Compound	Symmetry	System	Functional	Result	experimental value
MgY<sub>2</sub>ScC	No. 123	-	PET-MAD-S 1.6 (machine-learned potential)	elastic constant C44 55.76 GPa; Poisson's ratio (Hill average) 0.217; longitudinal speed of sound in a polycrystal 6.275 km/s; transverse speed of sound in a polycrystal 3.771 km/s; elastic Debye temperature 438.2 K	-
Pb<sub>2</sub>Zn<sub>2</sub>S<sub>3</sub>Te	No. 160	-	DFT-r2SCAN	formation energy -0.60 eV/atom	-
HfZr<sub>3</sub>Ga<sub>4</sub>Sb<sub>4</sub>	No. 107	-	DFT-r2SCAN	density of states within about 0.4 eV of the Fermi level 0.602 states/eV per atom; highest zone-centre vibration of the computed cell 219.5 cm⁻¹	-
InGaAl3P5	Imm2	-0.5% (001) biaxial strain	DFT-PBEsol	calculated smallest direct gap 1.453 eV	-
Sc<sub>2</sub>TiN<sub>2</sub>	No. 166	-	DFT-HSE06	density of states within about 0.2 eV of the Fermi level 0.323 states/eV per atom	-
zinc-blende SrO	-	-	DFT-r2SCAN	mean lattice thermal conductivity at 300 K 25.52 W/(m K); mean lattice thermal conductivity at 300 K with a single isotope of each element 25.71 W/(m K)	SrO (rocksalt, Fm-3m): thermal conductivity = 0.12 W/(cm K) (298 K)
TiRhAl2	P4mm	-	OFR2	density of states within about 0.2 eV of the Fermi level 0.769 states/eV per atom; mean Fermi velocity 2.331 10⁵ m/s	-
SiC	P3m1	-	Tersoff (force field)	lowest optical phonon at the zone centre (negative if imaginary) 194.1 cm⁻¹	-
ZnCdAs2O7	Cc	-	DFT-r2SCAN	mean distance from Cd to its 5 nearest neighbours 2.272 Å	-
AgPbTeF	No. 129	at 6 gigapascals	DFT-PBEsol	lowest optical phonon at the zone centre (negative if imaginary) 48.28 cm⁻¹; mean electronic relative permittivity 12.54; long-wavelength refractive index (mean over directions) 3.541	-
Sr<sub>4</sub>Au<sub>4</sub>BiSb<sub>3</sub>	No. 215	-	SG4	density of states within about 0.4 eV of the Fermi level 0.124 states/eV per atom	-
K3H2F	I4/mmm	-	DFT-HSE06	calculated band gap 5.13 eV	-
stannite Cu2GeS4Zn	-	+1.6% [001] uniaxial strain	DFT-HSE06	mean transverse strain -0.564 %	-
Mg<sub>2</sub>AgInSe<sub>4</sub>	No. 121	at 2 gigapascals	DFT-r2SCAN	static dielectric constant 7.9	-
NaO	P63/mmc	-	AFQMC	cohesive energy 3.121 eV/atom	-
TaNbPt<sub>2</sub>S<sub>6</sub>Se<sub>2</sub>	No. 8	-	r2SCAN+D3(BJ)	density of states within about 0.4 eV of the Fermi level 0.399 states/eV per atom	-